A (011)-oriented surface of Fe2MnNi3O8 (space group No. 74) was studied in r2SCAN+U, where its surface energy γ equals 1.7 J/m^2.
The (121) surface of YMn4C4 (space group I4/m) was studied in r2SCAN, where its surface energy γ equals 1.7 J/m^2.
Within r2SCAN, a (10-1)-oriented surface of Tc4MoLa5LiKO18 (space group No. 7) (remark: may be polar) is found to have a surface energy γ of 1.4 J/m^2.
Within r2SCAN+rVV10, a (121)-oriented surface of SnGa2HgAs4 (space group No. 82) is found to have a surface energy γ of 0.7 J/m^2.
Within r2SCAN, a (001)-oriented surface of CuSrN (space group No. 131) is found to have a surface energy γ of 1.1 J/m^2.
A (311)-oriented surface of rock-salt LiBr (space group No. 225) was studied in r2SCAN, where its surface energy γ equals 0.3 J/m^2.
Within r2SCAN, a (001)-oriented surface of NaAlSe2O8 (space group No. 12) (remark: may be polar) is found to have a surface energy γ of 1.1 J/m^2.
A (110)-oriented surface of Fe3WC (space group No. 123) was studied in r2SCAN, where its surface energy γ equals 2.2 J/m^2.
A (10-10)-oriented surface of BiPb8Pd9CoZr9 (space group No. 157) was studied in r2SCAN, where its surface energy γ equals 1.4 J/m^2.
Within r2SCAN, a (001)-oriented surface of Sc2BaSe4 (space group No. 10) is found to have a surface energy γ of 0.5 J/m^2.
Within r2SCAN, the (110) surface of Ni2FeGa (space group Fm-3m) is found to have a surface energy γ of 1.7 J/m^2.
Within r2SCAN, a (001)-oriented surface of Co2Ni2LaCa3N4 (space group No. 35) is found to have a surface energy γ of 1.4 J/m^2.
A (211)-oriented surface of brownmillerite Al2Ca2O5 was studied in r2SCAN, where its surface energy γ equals 1.6 J/m^2.
A (100)-oriented surface of alpha-TeO2 (space group No. 92) was studied in r2SCAN+rVV10, where its surface energy γ equals 0.7 J/m^2.
Within r2SCAN, the (320) surface of CdZnS2 (space group Pna21) is found to have a surface energy γ of 0.5 J/m^2.
Within r2SCAN+rVV10, a (120)-oriented surface of marcasite CoS2 is found to have a surface energy γ of 0.8 J/m^2.
Within PBEsol, the (111) surface of Co2Pd14S7 (space group Fmm2) is found to have a surface energy γ of 1.2 J/m^2.
A (20-1)-oriented surface of RhFe3O6 (space group No. 8) was studied in r2SCAN+U (remark: may be polar), where its surface energy γ equals 1.0 J/m^2.
Within r2SCAN, a (331)-oriented surface of cubic CdF2 is found to have a surface energy γ of 0.6 J/m^2.
A (001)-oriented surface of TiGaIn3Fe6MnO18 (space group No. 34) was studied in r2SCAN+U, where its surface energy γ equals 1.3 J/m^2.
A (100)-oriented surface of TcTaBaNaO6 (space group No. 216) was studied in r2SCAN (remark: may be polar), where its surface energy γ equals 1.3 J/m^2.
Within r2SCAN, a (0001)-oriented surface of Os6ReMo (space group No. 187) is found to have a surface energy γ of 3.0 J/m^2.
Within r2SCAN, a (111)-oriented surface of Mn2Li6ON2S (space group No. 7) (remark: perhaps lowered by a distortion) is found to have a surface energy γ of 1.1 J/m^2.
The (10-13) surface of Mg2Fe2Tc2O9 (space group P-3c1) was studied in r2SCAN, where its surface energy γ equals 1.5 J/m^2.